Computed values

PBEsol run on Ti3CN2 (I4/mmm) (remark: without LO-TO splitting) finished: maximum zone-center phonon frequency (no LO-TO splitting) = 635 cm-1
PET-OMat-S+D3(BJ) (machine-learned potential) run on Al5P2As3 (Imm2) (remark: without LO-TO splitting) finished: maximum zone-center phonon frequency (no LO-TO splitting) = 442 cm-1
PET-OMat-S (machine-learned potential) run on Y4Al3N7 (R3m) (remark: without LO-TO splitting) finished: maximum zone-center phonon frequency (no LO-TO splitting) = 634 cm-1
r2SCAN+D3(BJ)-ATM run on aluminum orthoniobate (F-43m) (remark: without LO-TO splitting) finished: maximum zone-center phonon frequency (no LO-TO splitting) = 1047 cm-1
HSE06 run on Cd2HgBe2Se5 (R3m), fixed Cd2HgBe2S5 cell (remark: without LO-TO splitting) finished: maximum zone-center phonon frequency (no LO-TO splitting) = 615 cm-1
r²SCAN run on YSc2AlN4 (R-3m) (remark: without LO-TO splitting) finished: maximum zone-center phonon frequency (no LO-TO splitting) = 686 cm-1
r2SCAN+D3(BJ) run on ZrSnPtS6 (P3m1), [1-100], [0001] shear strain component = +0.75% (remark: without LO-TO splitting) finished: maximum zone-center phonon frequency (no LO-TO splitting) = 368 cm-1
PBEsol run on TiIrPdCu (F-43m) (remark: without LO-TO splitting) finished: maximum zone-center phonon frequency (no LO-TO splitting) = 237 cm-1
rVV10 run on iodine(V) fluoride (Cmc2_1) (remark: without LO-TO splitting) finished: maximum zone-center phonon frequency (no LO-TO splitting) = 633 cm-1
AM05 run on Ag2B (P6_3/mmc) (remark: without LO-TO splitting) finished: maximum zone-center phonon frequency (no LO-TO splitting) = 459 cm-1
PBEsol run on ZnCdSi2As4 (I-4) (remark: without LO-TO splitting) finished: maximum zone-center phonon frequency (no LO-TO splitting) = 390 cm-1
HSE06+D3 run on AgGaP2Se5S (P1) (remark: without LO-TO splitting) finished: maximum zone-center phonon frequency (no LO-TO splitting) = 548 cm-1
HISS run on Sc2YAl2N5 (R3m) (remark: without LO-TO splitting) finished: maximum zone-center phonon frequency (no LO-TO splitting) = 770 cm-1
HSE06 run on RbTlCuAuI4 (C2), +0.5% uniaxial strain parallel to [100] (remark: without LO-TO splitting) finished: maximum zone-center phonon frequency (no LO-TO splitting) = 243 cm-1
r²SCAN run on RbInW2O8 (P-3m1) (remark: without LO-TO splitting) finished: maximum zone-center phonon frequency (no LO-TO splitting) = 1018 cm-1
HISS run on L10 NiFe, [001], [100] shear strain component = +1.2% (remark: doubtful: it relaxed to a cell whose proportions differ from the given one's by over 8%; without LO-TO splitting) finished: maximum zone-center phonon frequency (no LO-TO splitting) = 312 cm-1
r2SCAN+rVV10 run on SiSeH2 (Cm), fixed SiSH2 cell (remark: without LO-TO splitting) finished: maximum zone-center phonon frequency (no LO-TO splitting) = 4363 cm-1
spline MEAM (force field) run on wolfram (Pm-3n), biaxially strained by +1.5% in the (001) plane (remark: without LO-TO splitting) finished: maximum zone-center phonon frequency (no LO-TO splitting) = 246 cm-1
r2SCAN+D3(BJ) run on Lu2ZrN2 (R-3m) (remark: without LO-TO splitting) finished: maximum zone-center phonon frequency (no LO-TO splitting) = 488 cm-1
r²SCAN run on Sc6Tl2InS3 (C2/m) (remark: without LO-TO splitting) finished: maximum zone-center phonon frequency (no LO-TO splitting) = 356 cm-1
r2SCAN+D3(BJ)-ATM run on Sb4O7 (P-1) (remark: without LO-TO splitting) finished: maximum zone-center phonon frequency (no LO-TO splitting) = 779 cm-1
PBEsol run on Mg3ZnO4 (Pmm2) (remark: without LO-TO splitting) finished: maximum zone-center phonon frequency (no LO-TO splitting) = 549 cm-1
GFN1-xTB (tight binding) run on B4PAs2Sb (Pmm2) (remark: without LO-TO splitting) finished: maximum zone-center phonon frequency (no LO-TO splitting) = 735 cm-1
SevenNet-0 (machine-learned potential) run on Co2Fe (C2/c), -1.2% uniaxial strain along [010] (remark: without LO-TO splitting) finished: maximum zone-center phonon frequency (no LO-TO splitting) = 241 cm-1